Formula & Symmetry & Functional & Remark & E$_{mix}$ (ref. MgV$_2$O$_6$ and MgP$_2$O$_6$, both C2/m) [meV per atom] \\
\hline
VMgPO$_6$ & Cm & PET-MAD-S 1.6 (machine-learned potential) & doubtful: the cell and its end members may not have kept one structure & -11.46 \\